compound	space group	system	method	remark	result
vacant Si site on the Si-terminated (10-12) facet of NbSi2 in the C40 structure	-	unreconstructed surface, lowest-energy termination	DFT (PBEsol)	the same calculation in r2SCAN missed its lab check on pure metals' adatoms; a lower path may exist; this ideal face wouldn't be stable in equilibrium	Em (∥ [010]) 0.36 eV; activation energy Q for [010] diffusion, formation plus migration, at exact stoichiometry and 300 °C 1.16 eV; migration energy barrier transverse to [010] 1.33 eV; ΔEf + ΔEm for diffusive transport perpendicular to [010], stoichiometric crystal at 300 °C 2.13 eV
ruthenium monovacancy on the mixed aluminum–ruthenium termination of CsCl-type RuAl(110)	-	without surface reconstruction	RPBE	the same calculation in r2SCAN missed its lab check on pure metals' adatoms; uses lower magnetic states in which it wasn't relaxed	Em (∥ [001]) 1.60 eV; activation energy Q for [001] diffusion, formation plus migration, at exact stoichiometry and 300 °C 2.04 eV; migration energy barrier transverse to [001] 1.66 eV; ΔEf + ΔEm for diffusive transport perpendicular to [001], stoichiometric crystal at 300 °C 2.09 eV
Al2 Ti1	Cmmm, No. 65	Ti(i), axes labelled so that a is shorter than b	RPBE	the same calculation in r2SCAN missed its lab check on diffusion in compounds; a lower path may exist; may not be converged with the cell's size	migration barrier along c 1.34 eV; activation energy for diffusion along c (formation + migration), stoichiometric crystal at 300 °C 5.17 eV
cubic Y2O3	Ia-3	H migration by the interstitial mechanism, path: the lowest for long-range travel, charge +1	hybrid DFT (HSE06)	not checked against measurements	migration barrier 0.93 eV; volume of migration, defined as +∂Em/∂p 0.6 Å^3; biaxial strain sensitivity of the activation energy for migration, (001) plane, tension positive, signed minimum over orientations -97 meV/%; dE_m/dε for in-plane biaxial strain, (001) plane (ε > 0 in tension, max. over orientations) 51 meV/%; (∂Em/∂ε)_min over orientations, uniaxial stress along [110], tension positive -81 meV/%; upper limit over orientations of the slope of hopping barrier versus tensile strain, uniaxial loading along [110] 28 meV/%
Ga1 In1 O4 Zn1	P2/m, No. 10	B(i) diffusion, with its cations ordered, path: the lowest for long-range travel along one line, charge +3	hybrid DFT (HSE06)	not checked against measurements	migration barrier 1.38 eV
zinc-blende Si0.5Ge0.5	F-43m, No. 216	Zn(i) diffusion, an ordered alloy, path: the lowest for long-range travel, charge 0	DFT (r2SCAN)	not checked against measurements	migration barrier 1.03 eV; volume of migration, defined as +∂Em/∂p 2.4 Å^3; rate of change of the diffusion barrier with equibiaxial tensile strain in the (001) plane -17 meV/%; (∂Em/∂ε)_min over orientations, uniaxial stress along [110], tension positive -58 meV/%; upper limit over orientations of the slope of hopping barrier versus tensile strain, uniaxial loading along [110] 42 meV/%
sapphire (Al2O3)	-	O-vacancy-assisted migration of O-site N, path: the lowest for long-range travel, charge -1	DFT (r2SCAN)	a doubtful electronic state; not checked against measurements	migration barrier 5.07 eV
Ru	-	Ru-vacancy-assisted migration of Ru-site In, path: the lowest for long-range travel	DFT (PBEsol)	-	migration barrier 2.66 eV
diffusion of the pair of substitutional As and a vacancy on Si sites along the Σ5 (310)[001] symmetric tilt grain boundary in diamond-cubic Si	-	charge 0	DFT (r2SCAN)	not checked against measurements	activation energy for migration along [001] 2.31 eV; activation energy for migration along [1-30] 2.31 eV; minimum migration barrier over directions, relative to the bulk value 1.17 eV; migration barrier in the easiest direction minus the bulk's, plus the segregation energy 0.10 eV
C1 Nb1	Fm-3m, No. 225	vacancy-mediated Ru diffusion, substituting for C, as a complex with a vacant C site	RPBE on r²SCAN geometries	not checked against measurements; the ideal crystal is unstable in this method; activation energies built on it missed their lab check	barrier to long-range 3D migration 2.21 eV; energy of the highest solute–vacancy exchange transition state above the lowest-energy solute–vacancy pair 1.02 eV
TiC	Fm-3m	Co migration by the vacancy mechanism, on C's site, paired with a vacancy of C	RPBE on r²SCAN geometries	not checked against measurements; a lower path may be missing; activation energies built on it missed their lab check	barrier to long-range 3D migration 2.11 eV; energy of the highest solute–vacancy exchange transition state above the lowest-energy solute–vacancy pair 0.51 eV
Mo1 Si2	I4/mmm, No. 139	vacancy-mediated Cu diffusion, substituting for Si, as a complex with a vacant Si site	RPBE on r²SCAN geometries	not checked against measurements; a lower, disordered structure isn't counted; activation energies built on it missed their lab check	in-plane migration barrier, (001) plane 0.31 eV; upper bound on the 3D migration barrier 1.69 eV; energy of the highest solute–vacancy exchange transition state above the lowest-energy solute–vacancy pair 0.31 eV